Computed values

CuAu-I ordered InGaAs2, silicon-for-indium substitution next to a zinc-for-gallium substitution, In and Ga in alternate (001) planes (the real alloy is mostly random), charge 0, atom: As with 1 Si at 2.39 Å, 1 Ga at 2.52 Å, 1 Zn at 2.54 Å and 1 In at 2.65 Å, 2.4 Å from the defect | r2SCAN ΔSCF (remark: such values missed their lab check; one k-point can split like atoms by about 0.3 eV) | binding-energy shift of the As 3d photoemission peak from its position in the defect-free material 0.18 eV | initial-state component of the arsenic 3d XPS chemical shift, referenced to the defect-free host 0.14 eV | core-hole screening component of the arsenic 3d XPS chemical shift vs. the defect-free crystal 0.04 eV
an extra Cl atom in amorphous W2C, in one cell, at the highest saddle of the easiest endless path, with nearby atoms W 2.38, W 2.39, W 2.41, W 2.43, C 2.55, C 2.55, C 2.60, W 2.82 Å away | r2SCAN meta-GGA (remark: a learned potential made the glass; no mode is imaginary here, as the unstable one also moves the host) | chlorine vibrational wavenumber in the fixed host (lowest of three modes) 283 cm-1 | second-highest of the three vibrational frequencies of Cl in the frozen host 318 cm-1 | highest of the three Cl vibrational frequencies with host atoms fixed 390 cm-1
process CH3C(O)OOH + SiF(OH)2(CH2SiH3) → CH3COOH + SiF(OH)2(OCH2SiH3) in the aqueous phase, 1 mol dm⁻³ in pure water, undissociated forms, no explicit solvent | PBE0-D3(BJ)/SMD//B3LYP-D4 (remark: checked against only a few measurements) | ΔG of reaction (25 °C) -293.4 kJ mol⁻¹
ZB gallium arsenide, boron-for-gallium substitution next to a gallium-site vacancy, charge -2, spin 1/2, about Cs symmetry, nucleus: Ga with 4 As at 2.45 to 2.49 Å, 5.76 Å from the atom with the most spin | PBEsol on HSE06 geometries (remark: the isotropic part lacks core polarization) | isotropic hyperfine parameter a(⁶⁹Ga) 36.6 MHz | ⁶⁹Ga anisotropic hyperfine parameter b (A∥ = a + 2b) 4.55 MHz
tetragonal HfO2:Sc,V (P42/nmc, 3.12% Sc and 3.12% V relative to all cations), zero pressure, one Hf30ScVO64 SQS | r2SCAN+rVV10 (remark: the cell is held, and may deform if free) | average Born effective charge of Sc 4.03 e | average Born effective charge of Hf 5.29 e | average Born effective charge of V 4.82 e | average Born effective charge of O -2.62 e
amorphous oxide with a metal composition of In:Ga:Zn = 1:4:1, O atom (bonded to 1 In, 1 Ga and 1 Zn; 3.33 Å from the defect) at an O vacancy holding one H (charge -1; as H on metal; the missing O was bonded to 1 In, 1 Ga and 1 Zn; nearest metals Zn at 2.2 Å, Ga at 2.2 Å, In at 2.5 Å, Ga at 2.8 Å and Zn at 3.1 Å) | r2SCAN meta-GGA (remark: such values missed their lab check; a learned potential made the glass; it may ionize in a larger cell; metals trap two of the electrons, and in HSE06 such forms are almost never as stable as charge +1) | oxygen-17 quadrupolar coupling C_Q 4.03 MHz | quadrupole asymmetry parameter η 0.45
aqueous conversion of [FeI(H2O)5]⁺ (octahedral, quintet) to [FeI(H2O)4]⁺ (trigonal bipyramidal, quintet), water in the balanced reaction taken as liquid | PBE0-D3(BJ)/SMD//B3LYP-D4 with no outer waters (remark: not checked against measurements) | standard Gibbs free energy change at 25 °C 5.7 kJ mol⁻¹
dissociation equilibrium [Ce(C2H6O7P2)(H2O)7]²⁺ ⇄ H⁺ + [Ce(C2H6O7P2)(OH)(H2O)5]⁺ + H2O in aqueous medium, ligand, in any protonation state: 1-hydroxyethane-1,1-diphosphonate | ωB97M-V/SMD//B3LYP-D4 with no outer waters and a literature proton hydration energy (remark: this method missed its lab check; the method's mean absolute error on like measurements is 4.1 log units) | pKa (25 °C) -4.5 | standard reaction Gibbs energy at 25 °C -26.0 kJ mol⁻¹
monoclinic ZrO2 [P21/c], F on O's site next to Y on Zr's site, charge -1, spin 1/2, on the O site with 3 Zr at a mean 2.09 Å, about C1 symmetry, nucleus: Zr with 7 O at 2.06 to 2.25 Å, 3.4 Å from the atom with the most spin | r2SCAN on HSE06 geometries (remark: hardly checked against measurements for such a metal; much of the isotropic part may be the PAW potential's error; the isotropic part is numerically unsure by about 3 MHz; the orbital term is left out, and may be large; the isotropic part lacks core polarization; in a test radical the isotropic part was over 25% off the all-electron value) | ⁹¹Zr isotropic hyperfine coupling constant -1.65 MHz
amorphous oxide with a metal composition of In:Ga:Zn = 5:1:6, hydroxyl's H at interstitial H (charge -1; with two electrons trapped on metals) | HSE06 on r2SCAN geometries (remark: such values missed their lab check, which had only other elements; a learned potential made the glass; most sites may ionize in a larger cell; some sites aren't minima in HSE06; most sites include a lasting rearrangement of the glass; most sites are probably less stable than at charge +1) | average absolute value of C_Q(²H) across 31 sites 0.247 MHz | minimum magnitude of the ²H quadrupolar coupling constant C_Q over 31 sites 0.153 MHz | magnitude of the ²H NQCC C_Q, highest of 31 sites 0.298 MHz | ²H C_Q magnitude std. dev. (1σ, 31 sites) 0.041 MHz | ²H quadrupole coupling e²qQ/h (C_Q), average magnitude over the 6 sites with the H-bearing O bonded to 2 In and 1 Zn 0.237 MHz | size of the quadrupole coupling C_Q of ²H (mean over the 4 sites where its O is bonded to 1 In, 1 Ga and 1 Zn) 0.261 MHz
α-quartz silica, gallium-for-silicon substitution next to an interstitial sodium atom, most stable configuration of each charge state | DD-r2SCAN (remark: the supercell may bias an open shell's anisotropy; not checked against measurements) | dE_f/dε_∥ ((001) biaxial strain, tension positive, charge state +1, E_F = E_VBM) -93 meV/% | rate of change of the formation energy with uniaxial-stress tensile strain along [100], q = +1, Fermi energy at the valence band edge, lowest value over orientations -72 meV/% | maximum strain derivative of the defect formation energy over orientations, uniaxial tension along [100], charge state +1, Fermi level at the VBM 10 meV/%
wurtzite zinc oxide, interstitial carbon atom, charge state +1, 1 unpaired electron, free-carrier scattering neglected, defect concentration 1×10²⁰ cm⁻³, directionally averaged | r2SCAN + T-matrix and Boltzmann transport (remark: this method missed its lab check on dopants that give free carriers; the defect's scattering is probably a little low; leaves out scattering by the defect's spin or reorientation; rough, as an atom is too loosely held to be harmonic) | κ_ph at 300 K for a 20 nm phonon-boundary scattering length 8.76 W/m-K | κ_ph at 300 K for a 100 nm phonon-boundary scattering length 15.0 W/m-K | κ_ph at 300 K for a 1000 nm phonon-boundary scattering length 22.6 W/m-K